At the PBEsol level, RhPt2Cu8 (C2/m) shows a density of states within about 0.4 eV of the Fermi level of 0.579 states/eV per atom, a shear modulus (Hill average) of 60.99 GPa, a Young's modulus (Hill average) of 166.0 GPa, a Poisson's ratio (Hill average) of 0.360, a longitudinal speed of sound in a polycrystal of 4.773 km/s and a transverse speed of sound in a polycrystal of 2.229 km/s.